Q: What does DFT (r2SCAN) give for YAgHgCd intermetallic in F-43m?
A: The volume is 21.7 A^3/atom.

Task: estimate the r2SCAN+rVV10 result for Ba₂C₂At in C2/c.
Answer: ωp 2.26 eV, √⟨v_F²⟩ 3.30 ×10⁵ m/s, resistivity–mean free path product (ρλ) 34.2 ×10⁻¹⁶ Ω m², smallest principal plasma frequency 1.29 eV, plasma frequency along the direction where it is highest 2.75 eV and product of resistivity and electron mean free path along the most favourable axis 24.9 ×10⁻¹⁶ Ω m²

Task: estimate the DFT (r2SCAN) result for lithium metagermanate (Li₂GeO₃) in Cmc2₁.
Answer: hole effective mass along a 2.9 m0, mh* along c 3.2 m0 and hole mass along the b-axis 8.1 m0

Q: What does DFT (r2SCAN) give for SrCu₆Al intermetallic in Immm?
A: The single-crystal elastic constant C11 is 180 GPa, the single-crystal elastic constant C12 is 46.2 GPa, the single-crystal elastic constant C13 is 70.4 GPa, the single-crystal elastic constant C22 is 62.3 GPa, the single-crystal elastic constant C23 is 75.6 GPa and the single-crystal elastic constant C33 is 134 GPa.

Q: What does DFT (r2SCAN) give for the calcium platinum tin silicide CaPt₂SnSi in P4/nmm?
A: The modulus of rigidity is 34.6 GPa, the elastic modulus is 94.6 GPa, the negative ratio of transverse to axial strain is 0.37, the volumetric mass density is 9.80 g/cm^3, the bulk modulus of elasticity is 117 GPa and the universal anisotropy is 0.45.

Task: estimate the DFT (r2SCAN) result for the palladium gallium sulfide Pd₃Ga₂S₂ in R-3m.
Answer: E_form -0.41 eV per atom

Q: What does DFT (r2SCAN) give for Y3InGe in Fmm2?
A: The orbital-resolved DOS at EF for Y 4d (eV⁻¹ per Y atom) is 0.83, the orbital-resolved DOS at EF for In 5s (eV⁻¹ per In atom) is 0.017, the orbital-resolved DOS at EF for In 5p (eV⁻¹ per In atom) is 0.19, the orbital-resolved DOS at EF for Ge 4s (eV⁻¹ per Ge atom) is 0.009 and the orbital-resolved DOS at EF for Ge 4p (eV⁻¹ per Ge atom) is 0.095.

Task: estimate the r2SCAN+SOC result for Mg2PoS in I-42d.
Answer: valence-band spin-splitting energy 0.00 meV and CB spin splitting 0.00 meV